Calculated properties

Q: What does r2SCAN+rVV10 with HSE06 band edges give for R-3m RbDyS2(10-14) on P-3m1 BaMg2As2(0001) (remark: 4f levels left out)?
A: The VBO (RbDyS₂ − BaMg₂As₂) is -1.44 eV and the CBO (RbDyS₂ − BaMg₂As₂) is 0.125 eV.

Q: What does r2SCAN+rVV10 with HSE06 band edges give for the C2/m NiPS₃(001)/P6₃/mmc MoSe₂(0001) heterointerface?
A: The VBO (NiPS₃ − MoSe₂) is -1.48 eV and the CBO (NiPS₃ − MoSe₂) is 0.110 eV.

Q: What does r2SCAN+rVV10 with HSE06 band edges give for the P6₃mc AlN(101̄0)/Pnma InSbS₃(001) heterointerface?
A: The VBO (AlN − InSbS₃) is -0.557 eV and the CBO (AlN − InSbS₃) is 2.94 eV.

Q: What does r2SCAN+rVV10 with HSE06 band edges give for the P4/nmm ThOTe(001)/R3̄m RbErS₂(0001) heterointerface (remark: 4f levels left out)?
A: The VBO (ThOTe − RbErS₂) is -0.507 eV and the CBO (ThOTe − RbErS₂) is -3.13 eV.

Q: What does r2SCAN+rVV10 with HSE06 band edges give for P4/nmm PrOCl(001) on I-42m Cu2ZnGeSe4(001) (remark: 4f levels left out)?
A: The VBO (PrOCl − Cu₂ZnGeSe₄) is -2.91 eV and the CBO (PrOCl − Cu₂ZnGeSe₄) is 2.18 eV.

Task: estimate the r2SCAN+rVV10 with HSE06 band edges result for the I4/mmm K₂HgO₂(110)/P6₃/mmc GaS(0001) heterointerface.
Answer: VBO (K₂HgO₂ − GaS) 0.833 eV and CBO (K₂HgO₂ − GaS) 1.84 eV

Task: estimate the r2SCAN+rVV10 with HSE06 band edges result for P-3m1 Li2CeP2(0001) on R-3m RbTbSe2(0001) (remark: 4f levels left out).
Answer: VBO (Li₂CeP₂ − RbTbSe₂) -0.766 eV and CBO (Li₂CeP₂ − RbTbSe₂) -1.87 eV

Q: What does r2SCAN+rVV10 with HSE06 band edges give for the P6₃mc CdBr₂(0001) [4H polytype]/Fd3̄m Si(110) heterointerface, fit 3?
A: The VBO (CdBr₂ − Si) is -2.54 eV and the CBO (CdBr₂ − Si) is 0.229 eV.

Task: estimate the r2SCAN+rVV10 with HSE06 band edges result for Fm-3m KF(100) on Fm-3m SrO(100).
Answer: VBO (KF − SrO) -3.92 eV and CBO (KF − SrO) -0.298 eV

Measurements on the interface of CdS with CuInSe2 find a valence band offset of 0.8 eV (CuInSe2's edge is the higher, polycrystal, Cu-poor film surface, chemical bath deposited CdS, S/Se intermixing, photoelectron spectroscopy). Measurements on the interface of CdS with CuInSe2 (chalcopyrite) find a conduction band offset of 0.7 eV (in size, single crystal, (011) face, 298 K, CdS deposited at room temperature, non-reactive interface, photoelectron spectroscopy).
Q: What does r2SCAN+rVV10 with HSE06 band edges give for the P6₃mc CdS(101̄0)/I4̄2d CuInSe₂(101) heterointerface?
A: The VBO (CdS − CuInSe₂) is -1.35 eV and the CBO (CdS − CuInSe₂) is 0.0995 eV.

Q: What does r2SCAN+rVV10 with HSE06 band edges give for the Pnma BaCl₂(100)/P4₂/mnm SnO₂(110) heterointerface, fit 3?
A: The VBO (BaCl₂ − SnO₂) is 0.112 eV and the CBO (BaCl₂ − SnO₂) is 3.51 eV.

Q: What does r2SCAN+rVV10 with HSE06 band edges give for the R3̄m KLaS₂(101̄4)/Pm3̄m Sr₃BiN(110) heterointerface?
A: The VBO (KLaS₂ − Sr₃BiN) is -2.68 eV and the CBO (KLaS₂ − Sr₃BiN) is 0.0397 eV.

Q: What does r2SCAN+rVV10 with HSE06 band edges give for R-3c Al2O3(01-12) on R-3m B(01-12)?
A: The VBO (Al₂O₃ − B) is -4.79 eV and the CBO (Al₂O₃ − B) is 1.35 eV.

Task: estimate the r2SCAN+rVV10 with HSE06 band edges result for Pmc21 AlGaN2(010) [wurtzite (10-10)] on P63/mmc MoTe2(0001).
Answer: VBO (AlGaN₂ − MoTe₂) -1.60 eV and CBO (AlGaN₂ − MoTe₂) 1.58 eV

Task: estimate the r2SCAN+rVV10 with HSE06 band edges result for the Pnma GeSe(100)/P4₂/mnm SnO₂(101) heterointerface, fit 2.
Answer: VBO (GeSe − SnO₂) 2.93 eV and CBO (GeSe − SnO₂) 1.41 eV

Q: What does r2SCAN+rVV10 with HSE06 band edges give for P21/c Pb2O3(10-1) on F-43m InP(110)?
A: The VBO (Pb₂O₃ − InP) is -0.466 eV and the CBO (Pb₂O₃ − InP) is 0.140 eV.